Simulation summary

When *CCHCHCHCC + *O → *CCCHCHCC + *OH on Rh(100) is calculated with RPBE//rev-vdW-DF2 (remark: not checked against measurements), the reaction energy (each species adsorbed separately) is -0.03 eV. We ran r2SCAN+rVV10 on the reaction Al-O + HBr → Al-Br + H-O of one molecule with one Al-O bond in Al3O3N with an amorphous structure (one typical 1.84 Å Al–O bond, bonded neighbours: 4 O and 1 N for the target Al, 3 Al for the outgoing O, whose back-bonds lie at 95° and 122° to the bond) (remark: barely checked against measurements; a learned potential made the glass; other bonds change too; probably about 0.2 eV too low, to judge by coupled cluster on molecules; the search is unsure in glasses with a metal; the attacked bond doesn't fully break) and found that its transition-state energy (relative to the free gas and the empty glass) is 4.31 eV and its activation barrier (from the molecule's lowest state beside the bond) is 0.44 eV. We ran r2SCAN on a Si vacancy near the interface of SiO2 on Si0.75Ge0.25(110) strained to Si (0.8 Å into the Si0.75Ge0.25 from interface 1, at a site bonded to 1 O + 3 Si) (remark: one site in one model; shallow levels aren't counted; includes a wider rearrangement of the stack; a charge may be bound only by the small cell) and found that its stable charge with the Fermi level at the VBM of Si0.75Ge0.25 is 0.00 e and its stable charge with the Fermi level at the CBM of Si0.75Ge0.25 is -1 e. We ran PBEsol ΔSCF on r2SCAN+rVV10 geometries on an O atom (bonded to C and Ta; accepting an H bond from O; one of 5 alike) of intact adsorbed Ta(OMe)5 on low-cristobalite SiO2 (101) facet terminated by single silanols at 4.9/nm² (surface coverage 0.61 nm⁻²) (remark: its lab check passed, but had no case like this) and found that its core-level O 1s binding energy (from the vacuum level of the adsorbate-free surface, calibrated to one measured line) is 536.88 eV and its core-level O 1s binding-energy shift (relative to the substrate's own line) is -1.06 eV.